A surface Ti atom (bonded to 3 N, and to O of the adsorbate; 0.7 Å above the adsorbate-free surface's top heavy atom) beside intact adsorbed OH on TiN(111) with a complete NH monolayer at the would-be N positions (coverage = 1.08/nm2) was studied in PBEsol ΔSCF on r2SCAN+rVV10 geometries (remark: its lab check passed, but had no case like this; an idealized termination; a bond of the surface opens), where its core-level Ti 2p3/2 binding-energy shift (relative to the substrate's own line) equals 0.86 eV.